Simulation summary

We ran DFT-r2SCAN on Ba2IrNbO6 [Fm-3m] and found that its rms displacement along one axis at 0 K (Ba) is 0.034 Å, its rms displacement along one axis at 0 K (Ir) is 0.024 Å, its rms displacement along one axis at 0 K (Nb) is 0.030 Å and its rms displacement along one axis at 0 K (O) is 0.056 Å.

When NiGeF6 [P-31c] is calculated with r2SCAN+U, the rms displacement along one axis at 0 K (Ni) is 0.041 Å, the rms displacement along one axis at 0 K (Ge) is 0.035 Å and the rms displacement along one axis at 0 K (F) is 0.058 Å.

When ZrS2 [R-3m] is calculated with r2SCAN+rVV10, the rms displacement along one axis at 0 K (Zr) is 0.041 Å and the rms displacement along one axis at 0 K (S) is 0.049 Å.

We ran DFT-r2SCAN on LaRh3B2 [P6/mmm] and found that its rms displacement along one axis at 0 K (La) is 0.037 Å, its rms displacement along one axis at 0 K (Rh) is 0.036 Å and its rms displacement along one axis at 0 K (B) is 0.064 Å.

We ran DFT-r2SCAN on Zn2TeO5 [C2/c] and found that its rms displacement along one axis at 0 K (Zn) is 0.044 Å, its rms displacement along one axis at 0 K (Te) is 0.029 Å and its rms displacement along one axis at 0 K (O) is 0.056 Å.

When CuCoAlO4 [P4122] is calculated with r2SCAN+U, the rms displacement along one axis at 0 K (Cu) is 0.035 Å, the rms displacement along one axis at 0 K (Co) is 0.039 Å, the rms displacement along one axis at 0 K (Al) is 0.042 Å and the rms displacement along one axis at 0 K (O) is 0.050 Å.

We ran r2SCAN+rVV10 on Ba2SiSe4 [P21/m] and found that its rms displacement along one axis at 0 K (Ba) is 0.043 Å, its rms displacement along one axis at 0 K (Si) is 0.049 Å and its rms displacement along one axis at 0 K (Se) is 0.048 Å.

We ran DFT-r2SCAN on TaSbO5 [C2/c] and found that its rms displacement along one axis at 0 K (Ta) is 0.028 Å, its rms displacement along one axis at 0 K (Sb) is 0.027 Å and its rms displacement along one axis at 0 K (O) is 0.056 Å.

When LaPdTl [P-62m] is calculated with DFT-r2SCAN, the rms displacement along one axis at 0 K (La) is 0.039 Å, the rms displacement along one axis at 0 K (Pd) is 0.044 Å and the rms displacement along one axis at 0 K (Tl) is 0.036 Å.

When MgBe2S3 [Cc] is calculated with DFT-r2SCAN, the rms displacement along one axis at 0 K (Mg) is 0.057 Å, the rms displacement along one axis at 0 K (Be) is 0.068 Å and the rms displacement along one axis at 0 K (S) is 0.049 Å.

When V5Sb4 [I4/m] is calculated with DFT-r2SCAN, the rms displacement along one axis at 0 K (V) is 0.043 Å and the rms displacement along one axis at 0 K (Sb) is 0.036 Å.

We ran DFT-r2SCAN on β-FeB [Pnma] and found that its rms displacement along one axis at 0 K (Fe) is 0.037 Å and its rms displacement along one axis at 0 K (B) is 0.054 Å.

When D03 LaMg3 is calculated with DFT-r2SCAN, the rms displacement along one axis at 0 K (La) is 0.040 Å and the rms displacement along one axis at 0 K (Mg) is 0.065 Å.

We ran DFT-r2SCAN on SrTa2O6 [P4/mmm] and found that its rms displacement along one axis at 0 K (Sr) is 0.039 Å, its rms displacement along one axis at 0 K (Ta) is 0.027 Å and its rms displacement along one axis at 0 K (O) is 0.060 Å.

We ran DFT-r2SCAN on Al4B6O15 [R3] and found that its rms displacement along one axis at 0 K (Al) is 0.042 Å, its rms displacement along one axis at 0 K (B) is 0.051 Å and its rms displacement along one axis at 0 K (O) is 0.051 Å.

When BaAuGa [P213] is calculated with DFT-r2SCAN, the rms displacement along one axis at 0 K (Ba) is 0.043 Å, the rms displacement along one axis at 0 K (Au) is 0.038 Å and the rms displacement along one axis at 0 K (Ga) is 0.047 Å.

We ran DFT-r2SCAN on PrHg [Pm-3m] and found that its rms displacement along one axis at 0 K (Pr) is 0.042 Å and its rms displacement along one axis at 0 K (Hg) is 0.043 Å.

When dehydrated dioptase (CuSiO3) is calculated with DFT-r2SCAN, the rms displacement along one axis at 0 K (Cu) is 0.041 Å, the rms displacement along one axis at 0 K (Si) is 0.042 Å and the rms displacement along one axis at 0 K (O) is 0.057 Å.

We ran DFT-r2SCAN on B4TeO8 [C2/c] and found that its rms displacement along one axis at 0 K (B) is 0.049 Å, its rms displacement along one axis at 0 K (Te) is 0.033 Å and its rms displacement along one axis at 0 K (O) is 0.049 Å.

We ran DFT-r2SCAN on MgHgSi2As4 [I-4] and found that its rms displacement along one axis at 0 K (Mg) is 0.061 Å, its rms displacement along one axis at 0 K (Hg) is 0.043 Å, its rms displacement along one axis at 0 K (Si) is 0.049 Å and its rms displacement along one axis at 0 K (As) is 0.042 Å.

When H3O2 [C2/c] is calculated with r2SCAN+rVV10, the rms displacement along one axis at 0 K (H) is 0.137 Å and the rms displacement along one axis at 0 K (O) is 0.082 Å.

When CsBe2(BO3)F2 [R32] is calculated with DFT-r2SCAN, the rms displacement along one axis at 0 K (Cs) is 0.050 Å, the rms displacement along one axis at 0 K (Be) is 0.060 Å, the rms displacement along one axis at 0 K (B) is 0.053 Å, the rms displacement along one axis at 0 K (O) is 0.058 Å and the rms displacement along one axis at 0 K (F) is 0.071 Å.

When tetragonal CsAuBr3 perovskite [I4/mmm] is calculated with r2SCAN+rVV10, the rms displacement along one axis at 0 K (Cs) is 0.056 Å, the rms displacement along one axis at 0 K (Au) is 0.038 Å and the rms displacement along one axis at 0 K (Br) is 0.056 Å.

When vacancy-ordered double perovskite Rb2TiCl6 [Fm-3m] is calculated with r2SCAN+rVV10, the rms displacement along one axis at 0 K (Rb) is 0.058 Å, the rms displacement along one axis at 0 K (Ti) is 0.050 Å and the rms displacement along one axis at 0 K (Cl) is 0.064 Å.

We ran r2SCAN+U on Ba2NiIrO6 [Fm-3m] and found that its rms displacement along one axis at 0 K (Ba) is 0.034 Å, its rms displacement along one axis at 0 K (Ni) is 0.040 Å, its rms displacement along one axis at 0 K (Ir) is 0.025 Å and its rms displacement along one axis at 0 K (O) is 0.058 Å.

When YIn(AsO4)2 [I-4m2] is calculated with DFT-r2SCAN, the rms displacement along one axis at 0 K (Y) is 0.034 Å, the rms displacement along one axis at 0 K (In) is 0.034 Å, the rms displacement along one axis at 0 K (As) is 0.034 Å and the rms displacement along one axis at 0 K (O) is 0.060 Å.

When Tb2Te4O11 [C2/c] is calculated with DFT-r2SCAN, the rms displacement along one axis at 0 K (Tb) is 0.032 Å, the rms displacement along one axis at 0 K (Te) is 0.034 Å and the rms displacement along one axis at 0 K (O) is 0.060 Å.

We ran DFT-r2SCAN on KZnBe3F9 [P-6c2] and found that its rms displacement along one axis at 0 K (K) is 0.067 Å, its rms displacement along one axis at 0 K (Zn) is 0.044 Å, its rms displacement along one axis at 0 K (Be) is 0.062 Å and its rms displacement along one axis at 0 K (F) is 0.068 Å.

We ran DFT-r2SCAN on Na3AuO2 [P42/mnm] and found that its rms displacement along one axis at 0 K (Na) is 0.069 Å, its rms displacement along one axis at 0 K (Au) is 0.037 Å and its rms displacement along one axis at 0 K (O) is 0.061 Å.

We ran DFT-r2SCAN on SrAuF4 [I4/mcm] and found that its rms displacement along one axis at 0 K (Sr) is 0.041 Å, its rms displacement along one axis at 0 K (Au) is 0.034 Å and its rms displacement along one axis at 0 K (F) is 0.068 Å.

When La3NiPd2Sn3 [P-62m] is calculated with DFT-r2SCAN, the rms displacement along one axis at 0 K (La) is 0.036 Å, the rms displacement along one axis at 0 K (Ni) is 0.049 Å, the rms displacement along one axis at 0 K (Pd) is 0.044 Å and the rms displacement along one axis at 0 K (Sn) is 0.037 Å.

We ran DFT-r2SCAN on MoNi3 [Pmmn] and found that its rms displacement along one axis at 0 K (Mo) is 0.032 Å and its rms displacement along one axis at 0 K (Ni) is 0.039 Å.